Relaxed structures from a DFT study of the reaction W(CO)6 → W(CO)5* + CO* (dissociative adsorption) on bare Re(0001)

They can include metastable forms and reference structures, such as a clean host or a free molecule. Learned potentials proposed many of the starting structures, and made any amorphous part.

A slab (C6O6Re64W), relaxed in r2SCAN+rVV10 with the first 32 atoms held:
77
Lattice="11.006 0 0 -5.503 9.5315 0 0 0 25" pbc="T T F"
Re 0 1.589 6
Re 2.752 1.589 6
Re 5.503 1.589 6
Re 8.255 1.589 6
Re -1.376 3.971 6
Re 1.376 3.971 6
Re 4.127 3.971 6
Re 6.879 3.971 6
Re -2.752 6.354 6
Re 0 6.354 6
Re 2.752 6.354 6
Re 5.503 6.354 6
Re -4.127 8.737 6
Re -1.376 8.737 6
Re 1.376 8.737 6
Re 4.127 8.737 6
Re 1.376 0.794 8.226
Re 4.127 0.794 8.226
Re 6.879 0.794 8.226
Re 9.63 0.794 8.226
Re 0 3.177 8.226
Re 2.752 3.177 8.226
Re 5.503 3.177 8.226
Re 8.255 3.177 8.226
Re -1.376 5.56 8.226
Re 1.376 5.56 8.226
Re 4.127 5.56 8.226
Re 6.879 5.56 8.226
Re -2.752 7.943 8.226
Re 0 7.943 8.226
Re 2.752 7.943 8.226
Re 5.503 7.943 8.226
Re 2.737 1.573 10.523
Re 5.523 1.585 10.489
Re 8.255 1.576 10.49
Re -1.359 3.974 10.497
Re 1.382 3.981 10.509
Re 4.126 3.976 10.505
Re 6.888 3.965 10.499
Re -2.733 6.339 10.502
Re 5.497 6.344 10.504
Re -0.001 6.362 10.536
Re 2.761 6.353 10.51
Re -4.133 8.745 10.498
Re 4.118 8.73 10.506
Re 0.023 1.576 10.579
Re -1.369 8.731 10.585
Re 1.36 8.74 10.551
Re 6.915 0.822 12.649
Re 9.632 0.754 12.589
Re 4.14 0.89 12.614
Re 0.016 3.207 12.601
Re 2.769 3.188 12.578
Re 5.502 3.206 12.566
Re 8.262 3.172 12.566
Re 6.838 5.546 12.566
Re 1.384 5.577 12.582
Re 4.12 5.563 12.614
Re -2.832 7.895 12.612
Re 2.75 7.918 12.586
Re 5.5 7.938 12.581
Re -1.381 5.53 12.653
Re 0.009 7.942 12.789
Re 1.417 0.762 12.894
C 5.599 0.082 14.248
C -1.666 6.991 14.289
C 0.54 1.641 14.384
O 6.585 0.637 14.799
O -1.559 5.855 14.804
W -1.891 9.031 14.876
O 0.07 2.166 15.327
C 3.522 1.376 15.715
C -3.665 8.62 15.833
O 3.505 2.406 16.209
O -4.626 8.363 16.395
C -0.85 8.347 16.473
O -0.239 7.939 17.345

A slab (C6O6Re64W), relaxed in r2SCAN+rVV10 with the first 32 atoms held:
77
Lattice="11.006 0 0 -5.503 9.5315 0 0 0 25" pbc="T T F"
Re 0 1.589 6
Re 2.752 1.589 6
Re 5.503 1.589 6
Re 8.255 1.589 6
Re -1.376 3.971 6
Re 1.376 3.971 6
Re 4.127 3.971 6
Re 6.879 3.971 6
Re -2.752 6.354 6
Re 0 6.354 6
Re 2.752 6.354 6
Re 5.503 6.354 6
Re -4.127 8.737 6
Re -1.376 8.737 6
Re 1.376 8.737 6
Re 4.127 8.737 6
Re 1.376 0.794 8.226
Re 4.127 0.794 8.226
Re 6.879 0.794 8.226
Re 9.63 0.794 8.226
Re 0 3.177 8.226
Re 2.752 3.177 8.226
Re 5.503 3.177 8.226
Re 8.255 3.177 8.226
Re -1.376 5.56 8.226
Re 1.376 5.56 8.226
Re 4.127 5.56 8.226
Re 6.879 5.56 8.226
Re -2.752 7.943 8.226
Re 0 7.943 8.226
Re 2.752 7.943 8.226
Re 5.503 7.943 8.226
Re -0.001 1.582 10.527
Re 2.744 1.592 10.481
Re 5.515 1.604 10.528
Re 8.268 1.58 10.5
Re -1.371 3.971 10.507
Re 1.378 3.967 10.508
Re 4.146 3.975 10.507
Re 6.878 3.963 10.518
Re -2.743 6.338 10.5
Re 2.752 6.343 10.507
Re 5.502 6.362 10.503
Re -1.359 8.725 10.519
Re 1.39 8.73 10.506
Re 4.134 8.726 10.515
Re -0.007 6.355 10.577
Re -4.132 8.746 10.574
Re 4.11 0.821 12.584
Re 6.915 0.771 12.579
Re 9.63 0.795 12.589
Re 0.017 3.156 12.601
Re 2.735 3.202 12.567
Re 8.27 3.171 12.591
Re 6.869 5.542 12.557
Re 1.403 5.56 12.602
Re 4.121 5.555 12.584
Re 2.733 7.936 12.588
Re 1.418 0.821 12.744
Re 5.504 3.182 12.665
Re -1.382 5.526 12.664
Re -2.748 7.912 12.664
Re 5.48 7.913 12.663
Re 0.018 7.97 12.748
C -1.205 7.139 14.235
C -4.101 8.83 14.164
C 4.753 1.586 14.347
O 5.97 8.196 14.749
O -1.268 6.021 14.808
O 5.298 2.502 14.93
W -1.901 9.206 15.034
C 2.763 1.067 16.224
C -0.243 9.129 16.158
C -2.695 7.894 16.339
O 0.7 9.092 16.808
O 2.293 1.858 16.904
O -3.141 7.155 17.085

A slab (C6O6Re64W), relaxed in r2SCAN+rVV10 with the first 32 atoms held:
77
Lattice="11.006 0 0 -5.503 9.5315 0 0 0 25" pbc="T T F"
Re 0 1.589 6
Re 2.752 1.589 6
Re 5.503 1.589 6
Re 8.254 1.589 6
Re -1.376 3.971 6
Re 1.376 3.971 6
Re 4.127 3.971 6
Re 6.879 3.971 6
Re -2.752 6.354 6
Re 0 6.354 6
Re 2.752 6.354 6
Re 5.503 6.354 6
Re -4.127 8.737 6
Re -1.376 8.737 6
Re 1.376 8.737 6
Re 4.127 8.737 6
Re 1.376 0.794 8.226
Re 4.127 0.794 8.226
Re 6.879 0.794 8.226
Re 9.63 0.794 8.226
Re 0 3.177 8.226
Re 2.752 3.177 8.226
Re 5.503 3.177 8.226
Re 8.254 3.177 8.226
Re -1.376 5.56 8.226
Re 1.376 5.56 8.226
Re 4.127 5.56 8.226
Re 6.879 5.56 8.226
Re -2.752 7.943 8.226
Re 0 7.943 8.226
Re 2.752 7.943 8.226
Re 5.503 7.943 8.226
Re 0 1.59 10.521
Re 2.754 1.587 10.52
Re 5.502 1.587 10.521
Re 8.253 1.588 10.518
Re -1.374 3.97 10.523
Re 1.374 3.97 10.52
Re 4.127 3.974 10.52
Re 6.879 3.971 10.517
Re -2.752 6.354 10.518
Re 0 6.355 10.516
Re 2.753 6.354 10.52
Re 5.502 6.353 10.522
Re -4.128 8.737 10.516
Re -1.376 8.739 10.522
Re 1.377 8.737 10.518
Re 4.127 8.738 10.518
Re 1.372 0.79 12.601
Re 4.127 0.793 12.62
Re 6.884 0.795 12.606
Re 9.629 0.789 12.606
Re -0.001 3.178 12.621
Re 2.752 3.178 12.601
Re 5.508 3.176 12.602
Re 8.249 3.178 12.606
Re -1.379 5.563 12.607
Re 1.375 5.565 12.602
Re 4.128 5.56 12.618
Re 6.882 5.561 12.608
Re -2.753 7.939 12.607
Re 0.002 7.938 12.605
Re 2.748 7.946 12.607
Re 5.506 7.946 12.606
O 4.119 0.834 15.591
O 0.043 3.151 15.578
O 4.075 5.539 15.641
C 3.612 1.688 16.162
C 1.034 3.151 16.153
C 3.585 4.66 16.187
W 2.736 3.156 17.286
C 1.906 1.698 18.466
C 4.405 3.166 18.482
C 1.876 4.587 18.478
O 1.443 0.893 19.131
O 5.332 3.174 19.148
O 1.394 5.381 19.142

A slab (C6O6Re64W), relaxed in r2SCAN+rVV10 with the first 32 atoms held:
77
Lattice="11.006 0 0 -5.503 9.5315 0 0 0 25" pbc="T T F"
Re 0 1.589 6
Re 2.752 1.589 6
Re 5.503 1.589 6
Re 8.255 1.589 6
Re -1.376 3.971 6
Re 1.376 3.971 6
Re 4.127 3.971 6
Re 6.879 3.971 6
Re -2.752 6.354 6
Re 0 6.354 6
Re 2.752 6.354 6
Re 5.503 6.354 6
Re -4.127 8.737 6
Re -1.376 8.737 6
Re 1.376 8.737 6
Re 4.127 8.737 6
Re 1.376 0.794 8.226
Re 4.127 0.794 8.226
Re 6.879 0.794 8.226
Re 9.63 0.794 8.226
Re 0 3.177 8.226
Re 2.752 3.177 8.226
Re 5.503 3.177 8.226
Re 8.255 3.177 8.226
Re -1.376 5.56 8.226
Re 1.376 5.56 8.226
Re 4.127 5.56 8.226
Re 6.879 5.56 8.226
Re -2.752 7.943 8.226
Re 0 7.943 8.226
Re 2.752 7.943 8.226
Re 5.503 7.943 8.226
Re 0.005 1.58 10.507
Re 2.756 1.591 10.537
Re 5.488 1.581 10.522
Re -1.382 3.964 10.529
Re 1.368 3.977 10.516
Re 4.124 3.974 10.485
Re -2.758 6.34 10.479
Re 0.001 6.355 10.511
Re 2.743 6.351 10.506
Re 5.506 6.356 10.491
Re 1.374 8.735 10.479
Re 4.126 8.742 10.487
Re 8.264 1.596 10.565
Re 6.893 3.973 10.562
Re -4.109 8.736 10.56
Re -1.386 8.744 10.562
Re 6.904 0.715 12.646
Re 9.668 0.755 12.636
Re 1.377 0.854 12.629
Re -0.008 3.192 12.588
Re 2.758 3.2 12.578
Re 5.452 3.231 12.639
Re -1.38 5.575 12.586
Re 1.358 5.556 12.616
Re 4.109 5.581 12.567
Re 6.872 5.624 12.636
Re 0.023 7.938 12.578
Re 2.759 7.915 12.562
Re 5.488 7.936 12.565
Re 4.158 0.836 12.678
Re -2.713 7.953 12.699
Re 8.261 3.193 12.819
C -2.825 9.259 14.198
C 8.323 1.397 14.268
C 6.812 4.118 14.257
O 9.359 0.889 14.772
O 6.821 5.273 14.763
W 6.394 2.1 14.893
O 2.581 0.222 15.271
C 5.881 0.303 15.748
C 4.643 2.766 15.748
O 0.11 8.842 16.249
O 3.7 3.159 16.259
C 7.437 2.663 16.529
O 8.069 2.999 17.419

A slab (C6O6Re64W), relaxed in r2SCAN+rVV10 with the first 32 atoms held:
77
Lattice="11.006 0 0 -5.503 9.5315 0 0 0 25" pbc="T T F"
Re 0 1.589 6
Re 2.752 1.589 6
Re 5.503 1.589 6
Re 8.255 1.589 6
Re -1.376 3.971 6
Re 1.376 3.971 6
Re 4.127 3.971 6
Re 6.879 3.971 6
Re -2.752 6.354 6
Re 0 6.354 6
Re 2.752 6.354 6
Re 5.503 6.354 6
Re -4.127 8.737 6
Re -1.376 8.737 6
Re 1.376 8.737 6
Re 4.127 8.737 6
Re 1.376 0.794 8.226
Re 4.127 0.794 8.226
Re 6.879 0.794 8.226
Re 9.63 0.794 8.226
Re 0 3.177 8.226
Re 2.752 3.177 8.226
Re 5.503 3.177 8.226
Re 8.255 3.177 8.226
Re -1.376 5.56 8.226
Re 1.376 5.56 8.226
Re 4.127 5.56 8.226
Re 6.879 5.56 8.226
Re -2.752 7.943 8.226
Re 0 7.943 8.226
Re 2.752 7.943 8.226
Re 5.503 7.943 8.226
Re 0.003 1.581 10.511
Re 5.506 1.59 10.489
Re -1.383 3.967 10.542
Re 1.367 3.974 10.51
Re 4.112 3.974 10.476
Re -0.002 6.345 10.51
Re 2.74 6.348 10.504
Re -2.757 6.361 10.51
Re 5.506 6.351 10.493
Re -4.125 8.739 10.53
Re 1.37 8.723 10.477
Re 4.126 8.742 10.493
Re 2.767 1.578 10.565
Re 8.27 1.594 10.557
Re 6.892 3.981 10.559
Re -1.378 8.756 10.566
Re 6.894 0.726 12.621
Re 1.357 0.815 12.616
Re 9.664 0.756 12.638
Re -0.003 3.186 12.597
Re 2.753 3.202 12.576
Re 5.451 3.224 12.622
Re -1.369 5.554 12.596
Re 1.361 5.551 12.613
Re 4.103 5.573 12.566
Re 6.862 5.61 12.638
Re -2.743 7.918 12.616
Re 0.021 7.932 12.577
Re 2.75 7.914 12.566
Re 5.494 7.939 12.565
Re 4.137 0.799 12.785
Re 8.248 3.175 12.818
C 6.781 4.096 14.249
C 3.05 0.183 14.29
C 8.3 1.409 14.258
O 9.324 0.875 14.765
O 6.81 5.25 14.762
W 6.354 2.078 14.883
O -2.979 9.42 15.304
C 5.939 0.258 15.746
C 4.574 2.675 15.725
O 3.602 3.023 16.217
O 0.232 8.782 16.246
C 7.393 2.673 16.512
O 8.012 3.029 17.402

A slab (C6O6Re64W), relaxed in r2SCAN+rVV10 with the first 32 atoms held:
77
Lattice="11.006 0 0 -5.503 9.5315 0 0 0 25" pbc="T T F"
Re 0 1.589 6
Re 2.752 1.589 6
Re 5.503 1.589 6
Re 8.255 1.589 6
Re -1.376 3.971 6
Re 1.376 3.971 6
Re 4.127 3.971 6
Re 6.879 3.971 6
Re -2.752 6.354 6
Re 0 6.354 6
Re 2.752 6.354 6
Re 5.503 6.354 6
Re -4.127 8.737 6
Re -1.376 8.737 6
Re 1.376 8.737 6
Re 4.127 8.737 6
Re 1.376 0.794 8.226
Re 4.127 0.794 8.226
Re 6.879 0.794 8.226
Re 9.63 0.794 8.226
Re 0 3.177 8.226
Re 2.752 3.177 8.226
Re 5.503 3.177 8.226
Re 8.255 3.177 8.226
Re -1.376 5.56 8.226
Re 1.376 5.56 8.226
Re 4.127 5.56 8.226
Re 6.879 5.56 8.226
Re -2.752 7.943 8.226
Re 0 7.943 8.226
Re 2.752 7.943 8.226
Re 5.503 7.943 8.226
Re 2.739 1.579 10.521
Re 8.247 1.581 10.522
Re 1.385 3.978 10.453
Re 6.876 3.966 10.537
Re -0.014 6.348 10.498
Re -2.757 6.353 10.506
Re 2.763 6.356 10.49
Re 5.498 6.353 10.511
Re -4.128 8.74 10.518
Re -1.384 8.733 10.488
Re 1.376 8.739 10.497
Re 4.134 8.749 10.522
Re 0.003 1.597 10.568
Re 5.509 1.588 10.556
Re -1.372 3.965 10.554
Re 4.15 3.973 10.567
Re 4.148 0.719 12.637
Re 6.904 0.748 12.629
Re 1.395 0.785 12.649
Re 9.64 0.759 12.621
Re 2.683 3.219 12.634
Re 8.203 3.183 12.611
Re -1.394 5.564 12.609
Re 1.347 5.567 12.563
Re 4.109 5.614 12.636
Re 6.886 5.573 12.594
Re -2.744 7.939 12.583
Re 0 7.901 12.561
Re 2.745 7.937 12.578
Re 5.537 7.959 12.595
Re 0.01 3.185 12.711
Re 5.499 3.19 12.806
C -1.078 2.569 14.227
C 5.5 1.235 14.309
C 4.175 4.086 14.25
O 6.568 0.789 14.782
O 4.125 5.241 14.76
W 3.638 2.078 14.899
O 9.399 2.254 15.233
C 2.902 0.376 15.771
C 2.044 3.01 15.817
O -2.99 8.965 16.292
O 1.229 3.554 16.401
C 4.752 2.551 16.515
O 5.431 2.82 17.391

A slab (C6O6Re64W), relaxed in r2SCAN+rVV10 with the first 32 atoms held:
77
Lattice="11.006 0 0 -5.503 9.5315 0 0 0 25" pbc="T T F"
Re 0 1.589 6
Re 2.752 1.589 6
Re 5.503 1.589 6
Re 8.254 1.589 6
Re -1.376 3.971 6
Re 1.376 3.971 6
Re 4.127 3.971 6
Re 6.879 3.971 6
Re -2.752 6.354 6
Re 0 6.354 6
Re 2.752 6.354 6
Re 5.503 6.354 6
Re -4.127 8.737 6
Re -1.376 8.737 6
Re 1.376 8.737 6
Re 4.127 8.737 6
Re 1.376 0.794 8.226
Re 4.127 0.794 8.226
Re 6.879 0.794 8.226
Re 9.63 0.794 8.226
Re 0 3.177 8.226
Re 2.752 3.177 8.226
Re 5.503 3.177 8.226
Re 8.254 3.177 8.226
Re -1.376 5.56 8.226
Re 1.376 5.56 8.226
Re 4.127 5.56 8.226
Re 6.879 5.56 8.226
Re -2.752 7.943 8.226
Re 0 7.943 8.226
Re 2.752 7.943 8.226
Re 5.503 7.943 8.226
Re -0.007 1.595 10.509
Re 8.261 1.595 10.509
Re -1.376 3.979 10.542
Re 1.385 3.972 10.51
Re 4.127 3.968 10.529
Re 6.87 3.972 10.511
Re 2.747 6.353 10.493
Re 5.507 6.353 10.493
Re -4.137 8.749 10.477
Re -1.376 8.734 10.488
Re 1.385 8.749 10.477
Re 4.127 8.75 10.504
Re 2.769 1.58 10.566
Re 5.485 1.58 10.566
Re -2.754 6.338 10.558
Re 0.003 6.338 10.557
Re 1.355 0.782 12.577
Re 6.899 0.781 12.576
Re 9.63 0.812 12.612
Re -0.009 3.176 12.596
Re 2.725 3.183 12.616
Re 5.53 3.182 12.616
Re 8.264 3.175 12.597
Re 1.427 5.55 12.637
Re 6.827 5.55 12.637
Re 4.127 5.57 12.565
Re -2.818 7.964 12.622
Re 0.067 7.963 12.622
Re 2.775 7.958 12.566
Re 5.479 7.958 12.566
Re 4.127 0.781 12.786
Re -1.376 5.568 12.819
C 4.124 2.034 14.289
C -2.919 6.39 14.254
C 0.17 6.394 14.255
O 1.149 5.78 14.764
O 7.107 5.778 14.764
W -1.375 7.752 14.885
O 4.121 2.639 15.301
C -2.761 9.006 15.745
C 0.007 9.008 15.748
O 1.966 0.148 16.248
O 6.285 0.15 16.251
C -1.375 6.548 16.509
O -1.375 5.829 17.396

A slab (C6O6Re64W), relaxed in r2SCAN+rVV10 with the first 32 atoms held:
77
Lattice="11.006 0 0 -5.503 9.5315 0 0 0 25" pbc="T T F"
Re 0 1.589 6
Re 2.752 1.589 6
Re 5.503 1.589 6
Re 8.255 1.589 6
Re -1.376 3.971 6
Re 1.376 3.971 6
Re 4.127 3.971 6
Re 6.879 3.971 6
Re -2.752 6.354 6
Re 0 6.354 6
Re 2.752 6.354 6
Re 5.503 6.354 6
Re -4.127 8.737 6
Re -1.376 8.737 6
Re 1.376 8.737 6
Re 4.127 8.737 6
Re 1.376 0.794 8.226
Re 4.127 0.794 8.226
Re 6.879 0.794 8.226
Re 9.63 0.794 8.226
Re 0 3.177 8.226
Re 2.752 3.177 8.226
Re 5.503 3.177 8.226
Re 8.255 3.177 8.226
Re -1.376 5.56 8.226
Re 1.376 5.56 8.226
Re 4.127 5.56 8.226
Re 6.879 5.56 8.226
Re -2.752 7.943 8.226
Re 0 7.943 8.226
Re 2.752 7.943 8.226
Re 5.503 7.943 8.226
Re 0.004 1.588 10.493
Re 8.25 1.587 10.493
Re -1.376 3.984 10.504
Re 1.367 3.984 10.477
Re 4.127 3.969 10.489
Re 6.889 3.984 10.477
Re -2.744 6.36 10.51
Re -0.007 6.361 10.51
Re -4.136 8.738 10.511
Re -1.375 8.745 10.542
Re 1.385 8.738 10.51
Re 4.128 8.734 10.53
Re 2.749 1.573 10.557
Re 5.505 1.572 10.56
Re 2.769 6.347 10.566
Re 5.486 6.346 10.566
Re 1.325 0.785 12.638
Re 6.931 0.784 12.638
Re 9.631 0.804 12.565
Re -0.024 3.194 12.565
Re 2.685 3.198 12.621
Re 5.57 3.199 12.624
Re 8.278 3.191 12.566
Re 1.356 5.548 12.577
Re 6.9 5.547 12.577
Re -1.376 5.578 12.612
Re -2.742 7.941 12.597
Re -0.008 7.94 12.597
Re 2.726 7.949 12.617
Re 5.53 7.949 12.617
Re 4.129 0.801 12.817
Re 4.127 5.549 12.785
C 5.66 1.611 14.25
C 2.571 1.642 14.261
C 4.139 6.805 14.286
O 1.597 1.02 14.766
O 6.644 1.007 14.763
W 4.125 2.989 14.884
O 4.149 7.405 15.302
C 5.529 4.232 15.731
C 2.761 4.265 15.744
O 6.311 4.904 16.226
O 1.995 4.951 16.243
C 4.118 1.791 16.512
O 4.113 1.075 17.401

A slab (C6O6Re64W), relaxed in r2SCAN+rVV10 with the first 32 atoms held:
77
Lattice="11.006 0 0 -5.503 9.5315 0 0 0 25" pbc="T T F"
Re 0 1.589 6
Re 2.752 1.589 6
Re 5.503 1.589 6
Re 8.255 1.589 6
Re -1.376 3.971 6
Re 1.376 3.971 6
Re 4.127 3.971 6
Re 6.879 3.971 6
Re -2.752 6.354 6
Re 0 6.354 6
Re 2.752 6.354 6
Re 5.503 6.354 6
Re -4.127 8.737 6
Re -1.376 8.737 6
Re 1.376 8.737 6
Re 4.127 8.737 6
Re 1.376 0.794 8.226
Re 4.127 0.794 8.226
Re 6.879 0.794 8.226
Re 9.63 0.794 8.226
Re 0 3.177 8.226
Re 2.752 3.177 8.226
Re 5.503 3.177 8.226
Re 8.255 3.177 8.226
Re -1.376 5.56 8.226
Re 1.376 5.56 8.226
Re 4.127 5.56 8.226
Re 6.879 5.56 8.226
Re -2.752 7.943 8.226
Re 0 7.943 8.226
Re 2.752 7.943 8.226
Re 5.503 7.943 8.226
Re -0.015 1.591 10.477
Re 5.496 1.585 10.541
Re 8.246 1.591 10.509
Re -1.387 3.965 10.503
Re 1.379 3.968 10.492
Re 4.122 3.979 10.511
Re 6.876 3.963 10.509
Re -2.758 6.34 10.478
Re -0.002 6.359 10.493
Re 2.754 6.356 10.53
Re -4.124 8.738 10.49
Re 1.379 8.729 10.51
Re 2.764 1.598 10.56
Re 5.501 6.373 10.565
Re -1.361 8.743 10.558
Re 4.143 8.726 10.567
Re 1.323 0.84 12.624
Re 6.875 0.803 12.597
Re 9.631 0.819 12.576
Re -0.025 3.19 12.565
Re 2.734 3.228 12.638
Re 5.509 3.171 12.596
Re 8.239 3.168 12.61
Re -1.378 5.531 12.566
Re 4.136 5.535 12.617
Re 6.899 5.549 12.577
Re 1.366 5.555 12.565
Re -2.737 7.875 12.623
Re 0.033 7.904 12.638
Re 2.732 7.963 12.618
Re 4.121 0.792 12.819
Re 5.513 7.947 12.785
C 2.656 1.713 14.248
C 4.41 7.343 14.285
C -1.332 8.553 14.26
O 2.684 2.867 14.762
O -0.306 8.021 14.766
W -3.274 9.228 14.886
O 3.878 7.064 15.301
C 0.454 0.301 15.736
C -3.708 7.423 15.77
O 10.491 0.645 16.234
O 7.076 6.428 16.286
C 3.276 0.29 16.511
O 3.901 0.643 17.398

A slab (C6O6Re64W), relaxed in r2SCAN+rVV10 with the first 32 atoms held:
77
Lattice="11.006 0 0 -5.503 9.5315 0 0 0 25" pbc="T T F"
Re 0 1.589 6
Re 2.752 1.589 6
Re 5.503 1.589 6
Re 8.255 1.589 6
Re -1.376 3.971 6
Re 1.376 3.971 6
Re 4.127 3.971 6
Re 6.879 3.971 6
Re -2.752 6.354 6
Re 0 6.354 6
Re 2.752 6.354 6
Re 5.503 6.354 6
Re -4.127 8.737 6
Re -1.376 8.737 6
Re 1.376 8.737 6
Re 4.127 8.737 6
Re 1.376 0.794 8.226
Re 4.127 0.794 8.226
Re 6.879 0.794 8.226
Re 9.63 0.794 8.226
Re 0 3.177 8.226
Re 2.752 3.177 8.226
Re 5.503 3.177 8.226
Re 8.255 3.177 8.226
Re -1.376 5.56 8.226
Re 1.376 5.56 8.226
Re 4.127 5.56 8.226
Re 6.879 5.56 8.226
Re -2.752 7.943 8.226
Re 0 7.943 8.226
Re 2.752 7.943 8.226
Re 5.503 7.943 8.226
Re 0.01 1.601 10.495
Re 2.758 1.58 10.541
Re 5.497 1.575 10.548
Re 8.244 1.597 10.492
Re 1.388 3.971 10.509
Re 4.129 3.98 10.511
Re 6.867 3.968 10.507
Re -2.744 6.347 10.5
Re -0.017 6.348 10.517
Re 2.758 6.352 10.506
Re 5.492 6.354 10.505
Re 4.126 8.749 10.5
Re -4.133 8.761 10.497
Re 1.383 8.758 10.491
Re -1.375 3.998 10.579
Re -1.376 8.746 10.586
Re 6.919 0.811 12.649
Re 9.63 0.805 12.567
Re 0.034 3.181 12.598
Re 2.771 3.179 12.584
Re 5.483 3.186 12.585
Re 8.222 3.196 12.59
Re 1.391 5.569 12.577
Re 4.128 5.553 12.616
Re 6.872 5.562 12.58
Re -2.836 7.9 12.61
Re 0.089 7.904 12.613
Re 2.778 7.925 12.566
Re 5.473 7.918 12.565
Re 1.343 0.806 12.651
Re 4.129 0.799 12.797
Re -1.381 5.612 12.893
C 5.655 0 14.253
C -2.995 9.412 14.275
C -1.151 4.407 14.396
O 1.567 0.522 14.802
O 6.62 0.594 14.799
W -1.379 8.145 14.872
O -0.991 3.742 15.352
C 0.136 7.048 15.731
C -2.721 6.873 15.777
O 0.989 6.475 16.23
O -3.486 6.204 16.299
C -1.42 9.385 16.474
O 4.054 0.589 17.345

A slab (C6O6Re64W), relaxed in r2SCAN+rVV10 with the first 32 atoms held:
77
Lattice="11.006 0 0 -5.503 9.5315 0 0 0 25" pbc="T T F"
Re 0 1.589 6
Re 2.752 1.589 6
Re 5.503 1.589 6
Re 8.254 1.589 6
Re -1.376 3.971 6
Re 1.376 3.971 6
Re 4.127 3.971 6
Re 6.879 3.971 6
Re -2.752 6.354 6
Re 0 6.354 6
Re 2.752 6.354 6
Re 5.503 6.354 6
Re -4.127 8.737 6
Re -1.376 8.737 6
Re 1.376 8.737 6
Re 4.127 8.737 6
Re 1.376 0.794 8.226
Re 4.127 0.794 8.226
Re 6.879 0.794 8.226
Re 9.63 0.794 8.226
Re 0 3.177 8.226
Re 2.752 3.177 8.226
Re 5.503 3.177 8.226
Re 8.254 3.177 8.226
Re -1.376 5.56 8.226
Re 1.376 5.56 8.226
Re 4.127 5.56 8.226
Re 6.879 5.56 8.226
Re -2.752 7.943 8.226
Re 0 7.943 8.226
Re 2.752 7.943 8.226
Re 5.503 7.943 8.226
Re 0 1.59 10.521
Re 2.754 1.588 10.52
Re 5.502 1.587 10.521
Re 8.253 1.588 10.518
Re -1.374 3.97 10.522
Re 1.374 3.97 10.52
Re 4.127 3.974 10.521
Re 6.879 3.971 10.516
Re -2.751 6.354 10.518
Re 0 6.355 10.516
Re 2.753 6.353 10.521
Re 5.501 6.353 10.522
Re -4.128 8.737 10.516
Re -1.376 8.739 10.522
Re 1.377 8.737 10.517
Re 4.127 8.739 10.517
Re 1.372 0.79 12.602
Re 4.127 0.793 12.619
Re 6.884 0.795 12.606
Re 9.629 0.789 12.606
Re -0.001 3.178 12.62
Re 2.752 3.177 12.602
Re 5.509 3.175 12.602
Re 8.249 3.178 12.605
Re -1.379 5.563 12.607
Re 1.374 5.566 12.601
Re 4.129 5.561 12.621
Re 6.883 5.561 12.607
Re -2.752 7.939 12.607
Re 0.001 7.938 12.605
Re 2.748 7.947 12.606
Re 5.507 7.947 12.605
O 4.133 0.826 15.6
O 0.026 3.157 15.579
O 4.094 5.548 15.575
C 3.621 1.697 16.141
C 1.03 3.168 16.13
C 3.598 4.675 16.128
W 2.747 3.184 17.242
C 1.921 1.736 18.437
C 4.411 3.196 18.443
C 1.902 4.626 18.432
O 1.467 0.934 19.111
O 5.329 3.201 19.12
O 1.434 5.421 19.104
